Computed values

PET-OMAD-S (machine-learned potential) run on ordered Sr0.25Ba0.75S (P4/mmm, no. 123) finished: lowest zone-center optical phonon frequency (negative if imaginary) = 43.90 cm-1
hybrid DFT (HSE06) run on HfCu4Ga (F-43m) finished: lowest zone-center optical phonon frequency (negative if imaginary) = 77.21 cm-1
DFT (LDA) run on SrBaPCl (P3m1, no. 156) finished: lowest zone-center optical phonon frequency (negative if imaginary) = 78.25 cm-1
DFT-PBEsol run on α′-Ga2S3 (Cc, no. 9), biaxially strained by +1.2% in the (001) plane finished: lowest zone-center optical phonon frequency (negative if imaginary) = 68.25 cm-1, average ε_∞ = 6.176, polarization-averaged long-wavelength refractive index = 2.485; vs observed: unstrained Ga2S3 (γ, F-43m): electronic permittivity 5.8 (298 K, infrared reflectivity)